According to DFT-PBE, a 2D form of ordered W0.5Mo0.5O3 has an a-axis length of 3.711 Å, a cell length b of 3.855 Å, a mean distance to the closest neighbouring atom of 1.779 Å and an out-of-plane distance between the outermost atoms of 6.438 Å.
At the PBE+D3(BJ) level, monoclinic SnSSe (space group No. 12) (uniaxial [010] strain of -0.5%) shows a longest center-to-vertex distance in the S coordination polyhedron of 2.608 Å and a mean transverse strain ε_trans of 0.152 %.
According to DFT-PBEsol, orthorhombic LaCoO3 (space group No. 74) ((010) plane strained biaxially by -3%) has an electronic DOS in a window of about ±0.2 eV centered on the Fermi energy of 0.614 states/eV per atom, a spin polarization near the Fermi level of -51.26 %, a highest spin magnetic moment among all atomic sites of 0.905 μ_B, an energy relative to the unstrained structure of 19.38 meV/atom and a mean in-plane stress σ∥ (positive = tensile) of -9.760 GPa.
According to DFT-PBE, trigonal ScYGaN3 (space group No. 156) has a formation energy of -1.34 eV atom⁻¹.
At the WC level, orthorhombic Ni2Si (space group No. 62) shows an electronic DOS in a window of about ±0.4 eV centered on the Fermi energy of 0.419 states/eV per atom.
At the DFT-PBE level, tetragonal Ba2SbNbO6 (space group No. 123) shows a cell volume per atom of 15.5 Å³ per atom.
At the DFT (LDA) level, rhombohedral ordered MnHf0.5Ti0.5O3 (space group No. 146) ((0001) plane strained biaxially by +1%) shows an a-axis length of 5.177 Å, a unit cell dimension c of 13.82 Å, a D_calc of 6.713 g/cm³, a mean distance to the closest neighbouring atom of 1.976 Å, a minimum first-shell coordination distance d_min of O of 1.915 Å and a longest center-to-vertex distance in the O coordination polyhedron of 2.239 Å.
At the DFT (r2SCAN) level, double perovskite Ba2NiWO6 shows a Poisson's ratio from the Hill-averaged bulk and shear moduli of 0.290, a vL (polycrystal) of 5.566 km s⁻¹, a polycrystalline shear wave velocity of 3.029 km s⁻¹ and a θD^el of 425.9 K.